Calculated properties

[GGA-PBEsol] CoGaMg in #74, (011)-oriented surface: surface energy = 1.28 J/m2
[r2SCAN meta-GGA] As₂HfTi₃ in #107, (001)-oriented surface: surface energy = 1.87 J/m2
[r2SCAN+rVV10] defect chalcopyrite CdIn2Te4 in I-4, (101) surface: surface energy = 0.46 J/m2
[r2SCAN meta-GGA] GeO₆SrTe in #149, (112̄2)-oriented surface: surface energy = 1.03 J/m2
[r2SCAN meta-GGA] Ni₂SiZn₃ in #227, (211)-oriented surface, no spin: surface energy = 1.61 J/m2
[r2SCAN meta-GGA] Mn3Al2B2 in Cmmm, (061) surface: surface energy = 1.70 J/m2
[r2SCAN meta-GGA] Co₂Fe₇ in #164, (112̄0)-oriented surface: surface energy = 2.60 J/m2
[r2SCAN meta-GGA] MnRh₄ in #87, (121)-oriented surface: surface energy = 2.06 J/m2
[r2SCAN meta-GGA] CrIn₃O₆ in #148, (213̄1)-oriented surface: surface energy = 1.40 J/m2
[r2SCAN+rVV10] P₂S₆Ti in #43, (110)-oriented surface: surface energy = 0.25 J/m2
[r2SCAN+rVV10] Mg₂P₂Zn in #156, (101̄2)-oriented surface: surface energy = 0.88 J/m2
[r2SCAN meta-GGA] Hf2Pt3Cu in P4mm, (001) surface: surface energy = 1.94 J/m2
[r2SCAN meta-GGA] scheelite-type potassium perrhenate, (112)-oriented surface: surface energy = 0.22 J/m2
[r2SCAN meta-GGA] Hf₇O₁₆Ti in #1, (101̄)-oriented surface: surface energy = 1.38 J/m2
[r2SCAN meta-GGA] C15 TaV2 in Fd-3m, (110) surface: surface energy = 2.90 J/m2
[r2SCAN meta-GGA] wurtzite-derived Mg₂N₃P, (010)-oriented surface: surface energy = 1.64 J/m2
[r2SCAN meta-GGA] L10-ordered GaMn, (110)-oriented surface: surface energy = 1.31 J/m2
[r2SCAN meta-GGA] InKSe₂ in #122, (211)-oriented surface: surface energy = 0.39 J/m2
[r2SCAN meta-GGA] CaW3O9 in Cmcm, (130) surface: surface energy = 0.58 J/m2
[r2SCAN meta-GGA] NSbTi₃ in #63, (131)-oriented surface: surface energy = 1.39 J/m2
[r2SCAN meta-GGA] AlHSe₂ in #6, (010)-oriented surface: surface energy = 0.76 J/m2
[r2SCAN meta-GGA] NiRe in #123, (100)-oriented surface: surface energy = 2.77 J/m2
[GGA-PBEsol] Rb3Hg4Bi2 in C2/m, (112) surface: surface energy = 0.26 J/m2
[r2SCAN meta-GGA] Ti4GeSi7 in I212121, (312) surface: surface energy = 1.76 J/m2